formula & symmetry & method & remark & result \\
\hline
Fr$_{2}$CuAgTiSe$_{4}$ & C222, orthorhombic & r²SCAN+D3(BJ)-ATM & without LO-TO splitting & highest phonon wavenumber at q = 0 (without LO–TO splitting) 336 cm^-1 \\
SbPSSe$_{2}$ & Cm, monoclinic & MACE-MPA-0+D3(BJ) (machine-learned potential) & - & V/N 25.2 Å³ per atom \\